amorphous InGaZnO4 (cooled at 3 K/ps), In atom (bonded to 5 O; to 6 O without the defect; 2.98 Å from the defect) at an O vacancy holding one H (charge +1; as H on metal; the missing O was bonded to 1 In, 1 Ga and 2 Zn; nearest metals Zn at 1.7 Å, Zn at 1.8 Å, Ga at 2.1 Å, In at 3.0 Å and Zn at 3.2 Å) by DFT (r2SCAN) (remark: such values missed their lab check, which had only other elements; a learned potential made the glass; includes a lasting rearrangement of the glass) -> indium-115 quadrupolar coupling C_Q -307 MHz, asymmetry parameter η of the electric field gradient tensor 0.70